Calculated properties

Experiment gives AlN (P63mc) an ionisation energy of 9.5 eV (air-exposed epitaxial film, unchanged after sputter and anneal, synchrotron ARUPS). At the LDA level, the (001) facet of aluminum nitride (AlN) (Fm3̄m, #225) (film 10.1 angstroms in thickness) shows a VBM depth below vacuum of 4.96 eV.
According to PBE+D3(BJ), an atomically thin sheet of ordered In₀.₇₅Ga₀.₂₅Se (P2₁/m, #11) (number of layers: 2) has a VBM depth below vacuum of 5.57 eV.
According to PBEsol, SrCdSnH₂ (112̄0) (P3m1, #156) (film 9.5 angstroms in thickness) has a VBM depth below vacuum of 4.32 eV.
At the r2SCAN+SOC level, CuPt-type In₀.₅Al₀.₅P (112̄0) (film 4.0 angstroms in thickness) shows a VBM depth below vacuum of 5.99 eV.
At the r2SCAN+D3(BJ) level, 4H-germanium (0001) (6.6 Å layer with hydrogen surface passivation) shows a VBM depth below vacuum of 4.77 eV.
At the PBEsol level, alpha-lithium iodate (101̄0) (film 18.7 angstroms in thickness) shows a VBM depth below vacuum of 6.46 eV.
According to PBEsol, the (0001) surface of beta-Si3N4 (P63/m) (7.3 Å film) has a VBM depth below vacuum of 5.79 eV.
At the r2SCAN+D3(BJ) level, the (112̄0) facet of IGZO (InGaZnO₄) (R3m, #160) (film 8.2 angstroms in thickness) shows a VBM depth below vacuum of 6.22 eV.
At the PBEsol level, WTeO₆ (101̄0) (R3̄, #148) (film 4.4 angstroms in thickness) shows a VBM depth below vacuum of 8.73 eV.
At the LDA level, GaAlO₃ (0001) (R3̄, #148) (film 4.5 angstroms in thickness) shows a VBM depth below vacuum of 6.28 eV.
According to r2SCAN, KSn₂AsBr₂ (112̄0) (P6̄m2, #187) (film 6.3 angstroms in thickness) has a VBM depth below vacuum of 4.47 eV.
At the HSE06@PBE level, CsRbGeF₆ (110) (F4̄3m, #216) (film 12.7 angstroms in thickness) shows a VBM depth below vacuum of 9.95 eV.